[DFT-r2SCAN] (210) Ru₂MgO₆ surface (space group P4₂/mnm, no. 136): surface energy = 1.31 J/m²
[r2SCAN+rVV10] K₂Sb₄S₇ (space group C2/c, no. 15): lattice thermal conductivity in its best direction at 300 K by the Boltzmann equation in r2SCAN = 0.91 W/(m K)
[Boltzmann equation in the hybrid HSE06] CaNi₃C₄O₁₂ (space group R32, no. 155) (remark: without scattering by spins): ratio of the best direction's lattice thermal conductivity to the worst's at 300 K by the Boltzmann equation in HSE06 = 1.30, lattice thermal conductivity in its worst direction at 300 K by the Boltzmann equation in HSE06 = 3.13 W/(m K), mean lattice thermal conductivity in HSE06 at 300 K = 3.45 W/(m K)
[a calculation of effective masses (r2SCAN on HSE06's structure, without spin-orbit coupling)] zinc-blende magnesium selenide: holes' distance to the next band at their edge = 0.00 eV
[DFT-HSE06] CdTmCsTe₃ (space group Cmcm, no. 63) (remark: 4f levels left out): calculated band gap = 2.20 eV [experiment: band gap 2.01 eV (orthorhombic)]
[vdW-DF-cx] EuGe2-type strontium digermanide: density = 5.19 g/cm³, energy above competing phases = -37 meV/atom, states at Fermi level = 0.13 per eV per atom
[r2SCAN+rVV10] SnSi2S6 (space group C2/c): bulk modulus = 29 GPa
[DFT-r2SCAN] InPtSr (space group Pnma, no. 62): root-mean-square Fermi velocity = 5.48 10⁵ m/s, plasma frequency along a = 3.45 eV, plasma frequency along b = 4.69 eV, plasma frequency along c = 3.40 eV
[DFT-r2SCAN] (112̄) Ti₃HfO₈ surface (space group P1̄, no. 2) (remark: perhaps lowered by a distortion): surface energy = 0.98 J/m²
[DFT-r2SCAN] SrZnGa (space group P63/mmc): calculated band gap = 0.00 eV
[DFT-r2SCAN] Ga₂Zr₂Mg (space group P4/mbm, no. 127): product of λ and the phonons' mean square energy in r2SCAN, with any correction for spin-orbit coupling = 104 meV², logarithmic mean energy of the phonons that couple = 16.0 meV
[r2SCAN+U] NiZnP₄O₁₂ (space group C2/c, no. 15): shear modulus = 42 GPa, Young's modulus = 105 GPa